Simulation summary

- nitrogen substituting for oxygen in amorphous InGaZnO4 generated with a cooling rate of 270 K/ps, at an O site originally bonded to Ga at 1.82 Å, In at 2.14 Å, In at 2.32 Å, Fermi level at the conduction band minimum, against ½N2 and ½O2: HISS (remark: a learned potential made the glass; not checked against measurements, and a related check on crystals missed; one site in one model) formation energy (charge +1) 5.46 eV, formation energy (charge -1) 3.41 eV
- 4H-SiC, beryllium dopant on a carbon site, on the quasi-cubic site of C, net spin 2 μB at charge 0 and 1 μB at charge -1: DD-r2SCAN (remark: the same atoms are lower as another defect; the spin is unsure; from an extrapolated curve; such barriers missed their lab check, and real ones can be far lower) classical capture barrier from the configuration-coordinate curves (electron capture at charge 0) 0.92 eV, classical capture barrier from the configuration-coordinate curves (hole capture at charge -1) 1.11 eV
- NO_ads → N_ads + O_ads step on Si-terminated TiSi2(111) with the C54 structure: optB88-vdW//rev-vdW-DF2 (remark: the same calculation in rev-vdW-DF2 missed its lab check) activation barrier from the adsorbed reactant 0.02 eV
- LaPdIn2 in Cmcm, r2SCAN structure, axes a < c < b: LAK ballistic conductance per area (across the (001) plane) 0.408 ×10¹⁵ S/m², ballistic conductance per area (across the (100) plane) 0.390 ×10¹⁵ S/m², ballistic conductance per area (across the (010) plane) 0.404 ×10¹⁵ S/m², ballistic conductance per area (across the (110) plane) 0.410 ×10¹⁵ S/m², ballistic conductance per area (across the (101) plane) 0.410 ×10¹⁵ S/m², ballistic conductance per area (across the (011) plane) 0.429 ×10¹⁵ S/m²
- first transition state in the aqueous cleavage of the Si-O bond of Si(OH)3-OSi(OH)3 (a cluster model of SiO2) by HF with acetic acid, 3 further explicit waters, etchant at 1 mol/L, its parts already together, associative path; at this point: Si-F forms: ωB97M-V/SMD//B3LYP-D4 Si-O Wiberg bond order (bond to the leaving group) 0.69, intrinsic atomic orbital charge on the central Si 1.92 e, intrinsic atomic orbital charge on the leaving O -1.01 e, Si-F Wiberg bond order (forming bond) 0.19
- polar orthorhombic (Pca21) ZrO2 with Dy on 12.5% of the cation sites and compensating vacancies on 3.12% of the O sites, stress-free, one quasi-random Zr28Dy4O62 cell: LDA (remark: a more distorted form of the stress-free polar phase is lower) mean static permittivity (at fixed strain) 28.0, static permittivity along the long axis a (at fixed strain) 20.6, static permittivity along b (at fixed strain) 25.8, static permittivity along the polar axis c (at fixed strain) 37.4
- monoclinic (P21/c) Hf0.5Zr0.5O2 with Al on 6.25% of the cation sites and compensating vacancies on 1.56% of the O sites, clamped to the polar phase's (111) plane at -1% biaxial strain, in its own lowest orientation, one quasi-random Hf15Zr15Al2O63 cell: r2SCAN+rVV10 (remark: not checked against measurements; the monoclinic phase is strongly distorted) energy relative to the polar Pca21 film 3.7 meV per formula unit
- CH3-terminated α-cristobalite SiO2(101) (4.9 Si-CH3/nm²), surface C atom (bonded to 3 H, and to C of the adsorbate; 1.8 Å above the adsorbate-free surface's top heavy atom) beside reacted acetylacetone (enol) (turned into C6H11O2 (with CH3 from the slab, on Si)), coverage 0.61 per nm²: r2SCAN+rVV10 (remark: other products may be lower) bond length C-H 1.09 Å, bond length C-C (to the adsorbate) 1.53 Å
- gaseous Al(NH2)2⁺, cation of: diamidoaluminium: ωB97M-V//ωB97X-D3(BJ) ground-state spin multiplicity 1
- tetragonal (P42/nmc) ZrO2:Gd with Gd at a cation-site fraction of 6.25% and compensating V_O at an O-site fraction of 1.56%, clamped to the polar phase's (001) plane at +2% biaxial strain, in its own lowest orientation, one quasi-random Zr30Gd2O63 cell: GGA-PBEsol (remark: the same calculation in r2SCAN+rVV10 missed its lab check; the tetragonal cell is distorted, and is tetragonal only on average) energy relative to the polar Pca21 film 1.2 meV per formula unit
- gaseous GeMe(NH2), name: amido(methyl)germanium: ωB97M-V//ωB97X-D3(BJ) change in the cation's energy on relaxing from the neutral's geometry -0.39 eV
- InMe3 adsorbed on Ir(111), with a quarter layer of O in fcc hollows (2×2), coverage 0.98 per nm², intact: rev-vdW-DF2 (remark: at best metastable, as a reacted form is lower in r2SCAN+rVV10) shortest bond from adsorbate In to surface Ir 3.17 Å
- gas-phase dissociation Y(EtCp)2 → Y(EtCp) + EtCp: B2GP-PLYP-D3(BJ)//ωB97X-D3(BJ) (remark: not checked against measurements; a ground state's spin is unsure) bond dissociation energy at 0 K 4.23 eV
- H-elimination step cyclo[CCCH2CH2CHCHCH2CH]* → cyclo[CCCH2CH2CCHCH2CH]* + H* on an Ru(0001) slab: harmonic transition-state theory on optB88-vdW//rev-vdW-DF2 (remark: the same calculation in rev-vdW-DF2 missed its lab check on barriers) log10 of the forward rate constant in s⁻¹ (200 °C) 10.6, log10 of the forward rate constant in s⁻¹ (300 °C) 11.1, log10 of the forward rate constant in s⁻¹ (400 °C) 11.4, log10 of the backward rate constant in s⁻¹ (300 °C, per site at unit coverages) 8.9
- Nb3Al in Pm-3n, native aluminum interstitial: r2SCAN + defect scattering theory (remark: not checked against measurements; the lattice has imaginary phonons in one or more functionals; may not be converged with the cell's size; a host atom left its site as it relaxed; may depend on the cell's size) residual resistivity in the dilute limit 62.2 μΩ cm per at.%
- gas-phase reaction Y(thd)3 → Y(thd)2 + thd, thd: 2,2,6,6-tetramethyl-3,5-heptanedionato: a collision-limit estimate on ωB97M(2)//PBE0-D3(BJ) (remark: not checked against measurements; the functionals disagree widely; the program warned about an electronic state) log10 of an upper bound on the high-pressure rate constant in s⁻¹ (200 °C) -41.0, log10 of an upper bound on the high-pressure rate constant in s⁻¹ (300 °C) -30.1, log10 of an upper bound on the high-pressure rate constant in s⁻¹ (400 °C) -22.5
- gaseous ZnH(vinyl), name: hydrido(vinyl)zinc: B2GP-PLYP-D3(BJ)//ωB97X-D3(BJ) (remark: not checked against measurements) vertical ionization energy 10.05 eV, adiabatic ionization energy 9.21 eV
- vapor-phase W(CO)3(N2) splitting into neutral W(CO)3 and N2 fragments: r2SCAN-D4//ωB97X-D3(BJ) (remark: not checked against measurements) bond dissociation energy at 0 K 1.25 eV
- surface-hydroxylated anatase TiO2(001) (4.7 OH_t/nm²), C atom (bonded to 3 H and C; 2.1 Å above the adsorbate-free surface's top heavy atom) of intact adsorbed iPrOH, coverage 0.78 per nm²: PBEsol ΔSCF on r2SCAN+rVV10 geometries (remark: not checked against measurements; the real surface's full reconstruction is left out) core-level C 1s binding-energy shift (relative to C bonded to 3 H and C in gaseous iPrOH) -0.14 eV
- bare CoSi2(111), ending in a Si-Co-Si trilayer, surface Co atom (bonded to 7 Si, and to C of the adsorbate; 0.7 Å below the adsorbate-free surface's top heavy atom) beside intact adsorbed CO2, coverage 0.91 per nm²: r2SCAN on r2SCAN+rVV10 geometries Bader charge of Co (ground state) -0.97 e, Bader charge of Co (with the core hole, counting its charge) -0.74 e
- the aqueous cleavage of the In-O bond of In(OH)2(H2O)-OIn(OH)2(H2O) (a cluster model of In2O3) by oxalic acid, 3 further explicit waters, etchant at 1 mol/L, a path on which the metal first binds the new group: ωB97M-V/SMD//B3LYP-D4 (remark: this method missed its lab check; rough, as its top isn't a saddle; the metal has fewer neighbors than in many solids, so may react far more easily than its film; the metal may hold too few waters; ωB97M-V's barriers on metals are below measured ones; forms with a further bridge, which can be much lower, were left out) Gibbs energy barrier at 25 °C (largest rise from the reactants or any minimum reached first) 54.7 kJ/mol, log10 of the Eyring rate per bond in s⁻¹ (25 °C, 1 mol/L of etchant) 3.2
- rutile-based superlattice of TiO2 and SnO2 layered parallel to the (110) plane, 1 and 1 cation planes in turn, stress-free, space group Pm, the ideal rutile cell's axes a ≤ b: PBEsol on r2SCAN+rVV10 geometries (remark: not checked against measurements) mean Born effective charge of Ti along a 4.93 e, mean Born effective charge of Ti along b 4.93 e, mean Born effective charge of Ti along c 7.18 e, mean Born effective charge of Sn along a 4.61 e, mean Born effective charge of Sn along b 4.61 e, mean Born effective charge of Sn along c 4.40 e
- Ta2Se in P4/nmm, r2SCAN structure: r2SCAN + spin-orbit coupling + Boltzmann transport with a constant mean free path (remark: not checked against measurements; without dispersion, so weakly bound layers or chains may lie too far apart) transverse orbital magnetoresistance Δρ/ρ (averaged over three axes, with field times mean free path at 100 T nm) 2.4 %, transverse orbital magnetoresistance Δρ/ρ (averaged over three axes, with field times mean free path at 1000 T nm) 74 %, longitudinal orbital magnetoresistance Δρ/ρ (averaged over three axes, with field times mean free path at 100 T nm) 0.68 %, longitudinal orbital magnetoresistance Δρ/ρ (averaged over three axes, with field times mean free path at 1000 T nm) 17 %
- cubic Y2O3 in Ia-3, Ir on Y's site, on the 8a site with 6 O neighbours at a mean 2.28 Å, with the pure elements as reservoirs: HSE (remark: a hybrid suits this metal reservoir poorly; not checked against measurements) formation energy with Fermi level in mid gap 8.74 eV, most stable charge with Fermi level in mid gap 0.00 e, formation energy with Fermi level at valence band top (charge +3) 3.71 eV, formation energy with Fermi level at valence band top (charge +2) 4.53 eV, formation energy with Fermi level at valence band top (charge +1) 6.17 eV, formation energy with Fermi level at valence band top (charge 0) 8.74 eV
- the gas-phase dissociative ionization e⁻ + MoMeCl → MoCl + CH3⁺ + 2 e⁻: B2GP-PLYP-D3(BJ)//ωB97X-D3(BJ) (remark: not checked against measurements) thermochemical threshold energy at 0 K 12.10 eV
- wurtzite AlN co-doped with Zn (16.7% of cation sites) and Hf (16.7% of cation sites), stress-free, one quasi-random Al32Zn8Hf8N48 cell: r2SCAN+rVV10 (remark: not checked against measurements) lattice constant a 3.214 Å, lattice constant c 5.054 Å
- surface reaction CH3N(C)CH2* + O* ⟶ CH3N(C)CH* + OH* on the W(110) slab: rev-vdW-DF2 (remark: this method missed its lab check) activation barrier from the separately adsorbed reactants 1.49 eV
- Ge-Si bond oxidation in an aqueous medium with HO2⁻ as the oxidant (SiGe represented by a GeH2(SiH3)-SiH3 cluster), no further explicit waters, etchant at 1 mol/L, an alternative to the lowest path found, multistep oxidation: r2SCAN-D4/SMD//B3LYP-D4 (remark: this method missed its lab check; rough, as a constrained structure stands in for a saddle; with so few waters the separated reactants lie too high, so the etchant seems too reactive; ωB97M-V's barriers for Ge and SiGe are far above those from measured etch rates) Gibbs energy barrier at 25 °C (largest rise from the reactants or any minimum reached first) 25.2 kJ/mol
- an isolated pair of neutral C and K atoms, lowest electronic state found, spin-unrestricted: scalar-relativistic r2SCAN expectation value of S² (0.8 Å apart) 0.75, expectation value of S² (0.9 Å apart) 0.75, expectation value of S² (1 Å apart) 0.76, expectation value of S² (1.1 Å apart) 0.76, expectation value of S² (1.2 Å apart) 0.76, expectation value of S² (1.3 Å apart) 0.76
- cyclo[CH(SiH2)CHCHCHCH](ads) → cyclo[CH(SiH)CHCHCHCH](ads) + H(ads) on the mixed Ru/Si-terminated (110) surface of CsCl-structured RuSi: rev-vdW-DF2 (remark: not checked against measurements) reaction energy (each species adsorbed separately) 0.17 eV
- amorphous In-Zn mixed oxide with a molar In-to-Zn ratio of 1:1, O atom (bonded to 3 In; 3.63 Å from the defect) at an O vacancy holding one H (charge +1; as H on metal; the missing O was bonded to 4 In; nearest metals In at 2.1 Å, In at 2.1 Å, In at 2.4 Å, In at 2.5 Å and In at 3.6 Å): HSE06 on r2SCAN geometries (remark: such values missed their lab check; a learned potential made the glass) quadrupole coupling C_Q of ¹⁷O 5.50 MHz
- inward diffusion of H at the Al-terminated γ-TiAl(110) surface, indices of the four-atom cell, 1.5 H atoms/nm², from its most stable site up to 2.15 Å deep to that 2.15 to 4.3 Å deep, no tunneling: rev-vdW-DF2 + harmonic transition-state theory (remark: not checked against measurements) log10 of the rate constant in s⁻¹ (200 °C) 7.3, log10 of the rate constant in s⁻¹ (300 °C) 8.2, log10 of the rate constant in s⁻¹ (400 °C) 8.9